Relaxed structures from a DFT study of F on N's site at the threading edge (a-type) dislocation in GaN (P63mc)

They can include metastable forms and reference structures, such as a clean host or a free molecule. Learned potentials proposed many of the starting structures, and made any amorphous part.

The defect in the dipole's cell (FGa340N339), relaxed in r2SCAN:
680
Lattice="27.1054 0 -0.0001 1.511 27.6512 -0.0001 0 0 10.3674" pbc="T T T"
Ga 19.518 1.549 0.009
Ga 22.86 1.601 0.008
Ga 26.252 1.758 0.01
Ga 2.558 1.939 0.006
Ga 17.88 4.292 0.001
Ga 21.161 4.281 0.005
Ga 24.466 4.356 0.004
Ga 0.712 4.513 0
Ga 4.122 4.738 0.004
Ga 7.865 4.754 0.001
Ga 19.521 7.015 0
Ga 22.718 7.038 0.002
Ga 25.909 7.149 0.001
Ga 1.945 7.354 0
Ga 21.072 9.777 0.002
Ga 24.163 9.854 0.005
Ga 27.193 10.047 0.005
Ga 22.577 12.571 0.003
Ga 25.586 12.768 0.004
Ga 1.443 13.055 0.003
Ga 4.451 13.262 0.001
Ga 24.015 15.472 0.004
Ga 26.981 15.763 0.008
Ga 2.896 15.968 0.007
Ga 5.968 16.051 0.002
Ga 22.408 18.123 0.004
Ga 25.33 18.473 0.014
Ga 1.274 18.677 0.014
Ga 4.379 18.79 0.007
Ga 7.505 18.811 0
Ga 23.209 21.15 0.013
Ga 26.513 21.328 0.02
Ga 2.663 21.485 0.01
Ga 5.894 21.555 0.002
Ga 24.558 23.9 0.017
Ga 27.97 24.101 0.012
Ga 4.206 24.244 0.006
Ga 22.707 26.47 0.016
Ga 26.148 26.668 0.024
Ga 2.45 26.847 0.012
Ga 5.837 26.997 0.003
Ga 20.715 23.644 0.162
N 17.977 9.819 1.944
N 21.076 9.783 1.946
N 24.169 9.863 1.948
N 14.906 9.955 1.943
N 11.876 10.142 1.941
N 27.21 10.057 1.947
N 3.035 10.374 1.927
N 8.941 10.415 1.923
N 5.987 10.648 1.901
N 19.526 12.566 1.932
N 22.571 12.588 1.937
N 16.502 12.706 1.933
N 25.58 12.778 1.944
N 13.506 12.91 1.936
N 1.436 13.063 1.941
N 10.531 13.131 1.933
N 4.438 13.289 1.932
N 7.525 13.31 1.929
N 21.037 15.305 1.916
N 18.046 15.434 1.919
N 24.021 15.478 1.936
N 15.076 15.675 1.928
N 26.978 15.774 1.948
N 12.083 15.873 1.933
N 2.888 15.984 1.945
N 9.055 16.026 1.936
N 5.969 16.064 1.941
N 19.575 18.125 1.895
N 22.49 18.151 1.917
N 16.674 18.421 1.912
N 25.381 18.476 1.949
N 13.671 18.611 1.925
N 7.508 18.817 1.944
N 10.615 18.752 1.936
N 18.52 21.114 1.876
N 23.53 21.146 1.949
N 15.452 21.291 1.913
N 12.294 21.445 1.934
N 9.106 21.537 1.947
N 17.38 23.9 1.916
N 14.088 24.069 1.937
N 10.79 24.215 1.949
N 19.523 1.539 1.978
N 16.185 1.593 1.965
N 22.881 1.603 1.975
N 26.262 1.739 1.975
N 12.81 1.753 1.961
N 2.565 1.918 1.973
N 9.417 1.93 1.964
N 5.994 2.092 1.975
N 17.879 4.282 1.963
N 21.166 4.269 1.967
N 24.48 4.348 1.968
N 14.583 4.374 1.96
N 0.734 4.502 1.969
N 11.239 4.538 1.962
N 4.169 4.711 1.975
N 7.816 4.728 1.972
N 19.523 7.012 1.956
N 22.733 7.035 1.958
N 16.322 7.076 1.954
N 13.12 7.213 1.953
N 25.957 7.151 1.959
N 2.093 7.364 1.956
N 9.891 7.412 1.952
N 5.211 7.795 1.952
N 6.779 7.806 1.952
N 1.294 18.685 1.954
N 4.387 18.796 1.95
N 26.615 21.334 1.973
N 2.696 21.482 1.963
N 5.902 21.551 1.955
N 24.744 23.93 1.987
N 28.023 24.097 1.973
N 4.219 24.23 1.967
N 7.507 24.273 1.959
N 19.359 26.471 1.978
N 22.764 26.539 1.988
N 15.925 26.651 1.954
N 26.168 26.658 1.987
N 2.457 26.826 1.975
N 12.542 26.822 1.955
N 5.835 26.975 1.97
N 9.175 26.974 1.963
F 21.914 24.005 2.241
Ga 19.075 22.941 2.394
Ga 19.904 19.969 2.451
Ga 22.142 19.981 2.509
Ga 17.835 0.699 2.6
Ga 21.227 0.732 2.608
Ga 14.46 0.832 2.59
Ga 24.603 0.842 2.609
Ga 0.898 1.01 2.604
Ga 11.078 1.008 2.589
Ga 4.311 1.177 2.595
Ga 7.678 1.177 2.59
Ga 16.212 3.444 2.593
Ga 19.519 3.391 2.599
Ga 22.841 3.444 2.602
Ga 12.877 3.592 2.591
Ga 26.192 3.576 2.601
Ga 2.486 3.757 2.602
Ga 9.496 3.772 2.595
Ga 5.995 3.971 2.599
Ga 17.907 6.126 2.594
Ga 21.134 6.113 2.597
Ga 14.684 6.219 2.591
Ga 24.376 6.187 2.598
Ga 0.53 6.338 2.596
Ga 11.448 6.379 2.589
Ga 3.818 6.534 2.595
Ga 8.174 6.554 2.593
Ga 16.401 8.918 2.592
Ga 19.518 8.852 2.594
Ga 22.648 8.873 2.597
Ga 25.756 8.986 2.6
Ga 13.323 9.057 2.592
Ga 1.699 9.188 2.6
Ga 10.29 9.245 2.594
Ga 4.61 9.552 2.592
Ga 7.378 9.568 2.589
Ga 21.055 11.613 2.592
Ga 17.979 11.652 2.589
Ga 24.128 11.695 2.597
Ga 14.945 11.799 2.587
Ga 27.15 11.898 2.597
Ga 11.944 11.993 2.587
Ga 3.008 12.194 2.595
Ga 8.972 12.236 2.589
Ga 5.988 12.403 2.592
Ga 19.511 14.386 2.583
Ga 22.57 14.405 2.591
Ga 16.499 14.541 2.579
Ga 25.579 14.608 2.596
Ga 13.52 14.758 2.581
Ga 1.441 14.891 2.598
Ga 10.526 14.963 2.586
Ga 4.448 15.092 2.597
Ga 7.506 15.114 2.592
Ga 21.035 17.106 2.569
Ga 18.057 17.257 2.565
Ga 24.009 17.294 2.595
Ga 15.118 17.52 2.571
Ga 26.95 17.603 2.604
Ga 12.106 17.71 2.579
Ga 2.869 17.804 2.601
Ga 9.049 17.849 2.588
Ga 5.955 17.884 2.594
Ga 16.941 20.245 2.551
Ga 25.135 20.273 2.609
Ga 13.833 20.444 2.563
Ga 1.146 20.505 2.603
Ga 4.319 20.622 2.596
Ga 7.504 20.645 2.588
Ga 10.68 20.582 2.578
Ga 15.697 23.113 2.553
Ga 26.439 23.16 2.613
Ga 2.602 23.311 2.602
Ga 12.406 23.277 2.572
Ga 5.875 23.383 2.593
Ga 9.137 23.37 2.584
Ga 17.572 25.708 2.574
Ga 24.515 25.753 2.619
Ga 14.19 25.898 2.575
Ga 27.91 25.924 2.609
Ga 4.178 26.068 2.598
Ga 7.506 26.114 2.59
Ga 10.829 26.055 2.583
Ga 23.354 22.86 2.745
Ga 21.085 25.781 2.666
N 17.912 6.127 4.547
N 14.71 6.217 4.543
N 0.447 6.327 4.546
N 11.533 6.365 4.54
N 3.56 6.491 4.524
N 8.437 6.51 4.521
N 19.516 8.844 4.539
N 16.404 8.906 4.536
N 22.642 8.865 4.541
N 13.341 9.04 4.534
N 25.74 8.972 4.54
N 1.66 9.168 4.535
N 10.332 9.221 4.53
N 4.538 9.536 4.503
N 7.452 9.552 4.502
N 17.969 11.633 4.528
N 21.055 11.597 4.531
N 24.138 11.676 4.535
N 14.938 11.781 4.529
N 27.155 11.882 4.537
N 11.941 11.973 4.53
N 3.003 12.189 4.526
N 8.977 12.23 4.521
N 5.988 12.367 4.512
N 19.5 14.353 4.514
N 22.587 14.375 4.522
N 16.493 14.526 4.518
N 25.588 14.598 4.535
N 13.513 14.74 4.525
N 1.446 14.884 4.537
N 10.519 14.951 4.527
N 4.453 15.077 4.531
N 7.499 15.097 4.527
N 21.039 17.02 4.486
N 18.083 17.247 4.495
N 23.992 17.293 4.524
N 15.139 17.511 4.516
N 26.928 17.604 4.546
N 12.111 17.7 4.526
N 2.861 17.799 4.544
N 9.045 17.841 4.532
N 5.949 17.878 4.538
N 20.245 19.861 4.52
N 21.817 19.881 4.536
N 17.11 20.246 4.504
N 13.886 20.443 4.523
N 7.5 20.649 4.543
N 10.693 20.583 4.535
N 19.208 22.949 4.46
N 15.756 23.125 4.522
N 12.423 23.289 4.536
N 9.139 23.383 4.545
N 17.596 25.748 4.537
N 14.197 25.92 4.54
N 10.827 26.078 4.549
N 17.845 0.698 4.567
N 21.205 0.703 4.579
N 14.466 0.854 4.553
N 24.592 0.858 4.573
N 0.891 1.034 4.568
N 11.081 1.031 4.553
N 4.314 1.208 4.566
N 7.673 1.207 4.561
N 19.52 3.397 4.561
N 22.832 3.447 4.563
N 16.217 3.454 4.555
N 12.887 3.605 4.552
N 26.179 3.589 4.562
N 2.471 3.769 4.566
N 9.511 3.782 4.559
N 5.995 4.029 4.575
N 21.128 6.115 4.55
N 24.349 6.186 4.55
N 24.957 20.296 4.566
N 28.194 20.513 4.561
N 4.3 20.628 4.551
N 22.949 22.936 4.624
N 26.336 23.167 4.584
N 2.573 23.327 4.566
N 5.867 23.397 4.554
N 21.041 25.597 4.586
N 24.483 25.754 4.589
N 27.895 25.941 4.574
N 4.175 26.092 4.564
N 7.504 26.134 4.555
Ga 4.884 7.714 5.089
Ga 7.11 7.728 5.087
Ga 18.839 21.123 5.106
Ga 15.559 21.282 5.147
Ga 17.512 23.891 5.124
Ga 16.182 1.614 5.187
Ga 19.522 1.555 5.195
Ga 22.868 1.611 5.202
Ga 12.814 1.771 5.18
Ga 26.255 1.761 5.196
Ga 2.559 1.939 5.19
Ga 9.424 1.948 5.181
Ga 5.995 2.124 5.182
Ga 17.881 4.294 5.186
Ga 21.163 4.284 5.189
Ga 14.59 4.386 5.18
Ga 24.468 4.359 5.19
Ga 0.713 4.514 5.185
Ga 11.261 4.546 5.176
Ga 4.122 4.738 5.188
Ga 7.865 4.754 5.185
Ga 19.521 7.016 5.184
Ga 22.719 7.039 5.186
Ga 16.333 7.077 5.181
Ga 13.166 7.21 5.177
Ga 25.91 7.15 5.185
Ga 1.945 7.355 5.184
Ga 10.042 7.401 5.178
Ga 17.973 9.81 5.182
Ga 21.072 9.777 5.186
Ga 14.91 9.945 5.18
Ga 24.163 9.855 5.189
Ga 27.193 10.047 5.189
Ga 11.895 10.129 5.18
Ga 3.012 10.374 5.182
Ga 8.968 10.413 5.178
Ga 5.989 10.572 5.168
Ga 19.518 12.549 5.181
Ga 22.577 12.571 5.187
Ga 16.496 12.696 5.176
Ga 25.586 12.767 5.188
Ga 13.5 12.894 5.176
Ga 1.444 13.054 5.188
Ga 10.526 13.12 5.179
Ga 4.452 13.262 5.185
Ga 7.514 13.282 5.182
Ga 21.036 15.265 5.179
Ga 18.051 15.428 5.17
Ga 24.017 15.47 5.188
Ga 15.076 15.662 5.169
Ga 26.982 15.762 5.193
Ga 12.078 15.859 5.175
Ga 2.897 15.968 5.191
Ga 9.046 16.01 5.182
Ga 5.969 16.051 5.186
Ga 19.644 18.102 5.162
Ga 22.412 18.118 5.182
Ga 16.726 18.415 5.159
Ga 25.334 18.469 5.206
Ga 13.695 18.6 5.167
Ga 1.277 18.676 5.2
Ga 10.62 18.742 5.177
Ga 4.381 18.79 5.192
Ga 7.506 18.811 5.184
Ga 23.229 21.109 5.238
Ga 26.52 21.326 5.207
Ga 12.329 21.444 5.166
Ga 2.666 21.484 5.196
Ga 9.114 21.539 5.178
Ga 5.895 21.555 5.187
Ga 21.029 23.688 5.154
Ga 14.127 24.076 5.161
Ga 27.975 24.103 5.209
Ga 4.208 24.244 5.193
Ga 10.8 24.227 5.173
Ga 7.507 24.285 5.183
Ga 19.328 26.493 5.198
Ga 22.743 26.501 5.225
Ga 15.928 26.661 5.173
Ga 26.156 26.673 5.208
Ga 2.452 26.847 5.197
Ga 12.546 26.84 5.175
Ga 5.838 26.997 5.187
Ga 9.173 26.994 5.18
Ga 24.598 23.923 5.26
N 18.569 21.136 7.037
N 12.812 1.749 7.145
N 9.418 1.928 7.148
N 17.881 4.277 7.148
N 14.585 4.371 7.145
N 11.24 4.536 7.146
N 19.523 7.01 7.14
N 22.732 7.032 7.142
N 16.323 7.074 7.138
N 25.954 7.146 7.143
N 13.12 7.212 7.137
N 2.092 7.362 7.14
N 9.891 7.412 7.135
N 5.211 7.795 7.136
N 6.779 7.806 7.136
N 17.977 9.817 7.127
N 21.076 9.782 7.13
N 24.168 9.861 7.132
N 14.906 9.954 7.127
N 11.877 10.142 7.125
N 27.209 10.055 7.131
N 3.034 10.375 7.111
N 8.941 10.416 7.106
N 5.987 10.648 7.085
N 19.525 12.564 7.116
N 22.571 12.586 7.121
N 16.502 12.705 7.117
N 25.58 12.777 7.127
N 13.507 12.911 7.12
N 1.435 13.065 7.125
N 10.531 13.132 7.117
N 4.437 13.29 7.116
N 7.525 13.311 7.113
N 21.036 15.298 7.1
N 18.045 15.431 7.102
N 24.021 15.475 7.12
N 15.078 15.679 7.112
N 26.974 15.78 7.132
N 12.083 15.875 7.117
N 2.886 15.986 7.129
N 9.055 16.027 7.12
N 5.969 16.065 7.125
N 19.571 18.113 7.076
N 22.487 18.132 7.095
N 16.683 18.43 7.095
N 25.368 18.495 7.139
N 13.675 18.615 7.108
N 1.288 18.691 7.139
N 4.384 18.798 7.134
N 7.507 18.818 7.128
N 10.616 18.753 7.12
N 15.47 21.293 7.097
N 12.302 21.445 7.118
N 2.685 21.481 7.147
N 9.107 21.536 7.13
N 5.899 21.55 7.139
N 21.019 23.622 7.136
N 17.473 23.891 7.088
N 14.111 24.066 7.12
N 10.796 24.214 7.133
N 7.504 24.271 7.143
N 15.926 26.64 7.137
N 12.544 26.819 7.138
N 9.175 26.972 7.147
N 19.519 1.526 7.159
N 16.19 1.585 7.151
N 22.858 1.572 7.166
N 26.253 1.729 7.16
N 2.561 1.914 7.157
N 5.993 2.091 7.159
N 21.163 4.263 7.151
N 24.472 4.336 7.153
N 0.731 4.498 7.154
N 4.167 4.709 7.159
N 7.816 4.727 7.156
N 23.473 21.169 7.156
N 26.589 21.337 7.154
N 24.576 23.897 7.206
N 27.971 24.083 7.166
N 4.205 24.226 7.152
N 19.344 26.45 7.164
N 22.712 26.446 7.191
N 26.147 26.637 7.172
N 2.448 26.818 7.16
N 5.832 26.972 7.154
Ga 19.91 19.948 7.639
Ga 22.138 19.95 7.703
Ga 16.965 20.256 7.723
Ga 13.843 20.447 7.746
Ga 19.099 22.897 7.696
Ga 15.732 23.114 7.724
Ga 17.846 0.666 7.782
Ga 21.189 0.666 7.794
Ga 14.464 0.827 7.771
Ga 24.59 0.826 7.793
Ga 0.892 1.004 7.787
Ga 11.079 1.006 7.772
Ga 4.309 1.174 7.779
Ga 7.678 1.175 7.773
Ga 16.215 3.437 7.777
Ga 19.519 3.378 7.783
Ga 22.83 3.423 7.785
Ga 12.878 3.589 7.774
Ga 26.187 3.569 7.785
Ga 2.484 3.754 7.786
Ga 9.496 3.771 7.779
Ga 5.994 3.97 7.782
Ga 17.908 6.122 7.778
Ga 21.134 6.108 7.78
Ga 14.685 6.217 7.774
Ga 24.373 6.179 7.781
Ga 0.528 6.335 7.78
Ga 11.448 6.378 7.773
Ga 3.817 6.533 7.779
Ga 8.174 6.553 7.776
Ga 16.401 8.917 7.776
Ga 19.518 8.85 7.778
Ga 22.648 8.871 7.781
Ga 25.755 8.983 7.784
Ga 13.323 9.056 7.776
Ga 1.699 9.187 7.784
Ga 10.291 9.245 7.778
Ga 4.61 9.552 7.775
Ga 7.377 9.568 7.773
Ga 21.055 11.612 7.776
Ga 17.978 11.651 7.773
Ga 24.128 11.693 7.781
Ga 14.945 11.798 7.771
Ga 27.149 11.897 7.781
Ga 11.945 11.994 7.771
Ga 3.007 12.195 7.779
Ga 8.972 12.237 7.773
Ga 5.987 12.403 7.776
Ga 19.51 14.382 7.767
Ga 22.571 14.403 7.775
Ga 16.498 14.539 7.763
Ga 25.58 14.608 7.78
Ga 13.521 14.76 7.764
Ga 1.438 14.895 7.782
Ga 10.527 14.964 7.769
Ga 4.447 15.093 7.781
Ga 7.506 15.115 7.776
Ga 21.031 17.097 7.753
Ga 18.054 17.252 7.75
Ga 24.01 17.292 7.779
Ga 15.122 17.526 7.753
Ga 26.94 17.614 7.788
Ga 12.109 17.712 7.762
Ga 2.864 17.807 7.785
Ga 5.953 17.885 7.778
Ga 9.049 17.85 7.771
Ga 25.092 20.308 7.799
Ga 1.126 20.513 7.787
Ga 4.312 20.624 7.78
Ga 7.502 20.646 7.772
Ga 10.683 20.583 7.761
Ga 22.898 22.925 7.831
Ga 26.339 23.15 7.8
Ga 2.575 23.309 7.785
Ga 12.417 23.276 7.753
Ga 5.868 23.383 7.776
Ga 9.138 23.37 7.767
Ga 21.017 25.501 7.804
Ga 17.58 25.711 7.756
Ga 24.481 25.729 7.814
Ga 14.192 25.896 7.76
Ga 27.895 25.914 7.794
Ga 4.172 26.065 7.783
Ga 7.505 26.113 7.774
Ga 10.83 26.053 7.766
N 19.034 22.899 9.624
N 14.463 0.856 9.735
N 11.079 1.032 9.736
N 4.313 1.208 9.749
N 7.672 1.207 9.744
N 19.519 3.392 9.744
N 22.828 3.44 9.745
N 16.216 3.454 9.738
N 12.886 3.606 9.735
N 26.178 3.587 9.745
N 2.47 3.769 9.749
N 9.51 3.782 9.743
N 17.912 6.126 9.731
N 21.127 6.113 9.734
N 14.71 6.217 9.727
N 24.347 6.183 9.733
N 0.446 6.326 9.729
N 11.533 6.365 9.723
N 3.559 6.491 9.708
N 8.437 6.51 9.705
N 19.516 8.843 9.722
N 16.404 8.905 9.72
N 22.642 8.864 9.724
N 13.341 9.04 9.717
N 25.739 8.971 9.723
N 1.66 9.168 9.719
N 10.332 9.221 9.714
N 4.537 9.536 9.687
N 7.452 9.552 9.685
N 17.969 11.632 9.712
N 21.055 11.597 9.715
N 24.137 11.676 9.719
N 14.938 11.78 9.712
N 27.155 11.882 9.721
N 11.94 11.973 9.714
N 3.002 12.189 9.71
N 8.977 12.229 9.705
N 5.988 12.367 9.696
N 19.499 14.352 9.698
N 22.586 14.375 9.706
N 16.491 14.525 9.702
N 25.587 14.599 9.719
N 13.511 14.738 9.708
N 1.445 14.884 9.72
N 10.518 14.951 9.71
N 4.453 15.077 9.714
N 7.498 15.097 9.71
N 21.036 17.021 9.671
N 18.078 17.245 9.68
N 23.986 17.294 9.708
N 15.132 17.505 9.698
N 26.925 17.605 9.729
N 12.108 17.698 9.709
N 2.859 17.799 9.727
N 9.043 17.84 9.715
N 5.948 17.878 9.721
N 20.226 19.865 9.71
N 21.803 19.88 9.734
N 17.086 20.23 9.679
N 13.876 20.439 9.705
N 28.189 20.514 9.745
N 4.298 20.628 9.735
N 7.498 20.649 9.726
N 10.688 20.582 9.717
N 15.717 23.12 9.692
N 2.57 23.326 9.746
N 12.411 23.288 9.717
N 5.865 23.397 9.737
N 9.135 23.383 9.728
N 17.579 25.744 9.727
N 14.191 25.922 9.725
N 4.173 26.092 9.748
N 7.503 26.135 9.739
N 10.824 26.079 9.732
N 17.84 0.694 9.75
N 21.19 0.683 9.758
N 24.588 0.853 9.755
N 0.889 1.033 9.751
N 5.994 4.029 9.758
N 24.947 20.3 9.753
N 22.865 22.961 9.8
N 26.325 23.165 9.762
N 20.991 25.526 9.802
N 24.471 25.752 9.78
N 27.89 25.942 9.758
Ga 4.883 7.713 10.272
Ga 7.109 7.728 10.271
Ga 19.639 18.102 10.348
Ga 16.716 18.407 10.343
Ga 18.782 21.092 10.317
Ga 15.542 21.278 10.33
Ga 12.322 21.443 10.349
Ga 17.434 23.889 10.32
Ga 14.107 24.076 10.344
Ga 16.181 1.613 10.364
Ga 12.812 1.772 10.363
Ga 9.423 1.949 10.364
Ga 5.995 2.125 10.365
Ga 14.589 4.386 10.362
Ga 11.26 4.547 10.359
Ga 16.334 7.076 10.364
Ga 13.166 7.21 10.36
Ga 10.041 7.401 10.362
Ga 17.973 9.81 10.366
Ga 14.91 9.944 10.363
Ga 11.894 10.129 10.364
Ga 3.012 10.374 10.366
Ga 8.968 10.413 10.361
Ga 5.989 10.572 10.352
Ga 19.517 12.549 10.365
Ga 16.495 12.695 10.36
Ga 13.499 12.893 10.359
Ga 10.525 13.12 10.362
Ga 7.513 13.282 10.365
Ga 21.035 15.266 10.363
Ga 18.05 15.426 10.354
Ga 15.073 15.658 10.353
Ga 12.076 15.857 10.359
Ga 9.045 16.009 10.365
Ga 13.69 18.597 10.351
Ga 10.617 18.741 10.36
Ga 9.111 21.539 10.361
Ga 10.794 24.227 10.356
Ga 7.505 24.285 10.366
Ga 19.325 26.486 10.363
Ga 15.922 26.666 10.358
Ga 12.543 26.842 10.359
Ga 9.172 26.995 10.363
